Computed values

hydrogen loss from adsorbed cyclo[CH2CH2CH2CH2CH2CH2CH2CH] forming cyclo[CH2CH2CH2CH2CH2CH2CHCH]* and H* on Al/Cu-terminated θ-CuAl2(101) by optB88-vdW//rev-vdW-DF2 (remark: the same calculation in rev-vdW-DF2 missed its lab check) → E_TS − E_IS, with the adsorbed reactant as initial state 1.19 eV
Ir(CH2CHCH2)(CO)3* → Ir(CO)3* + CH2CHCH2* on Ir(211) precovered with 5.5 H atoms/nm², slab area 1.82 × 10⁻¹⁴ cm² per cell by r²SCAN+rVV10//rev-vdW-DF2 (remark: the same calculation in rev-vdW-DF2 missed its lab check on clean surfaces' barriers; an adsorbed state may be short-lived; it may split as it lands; the barrier may be far too high, as the path may not begin at the reactant's lowest pose) → E_TS − E_IS, with the adsorbed reactant as initial state 0.36 eV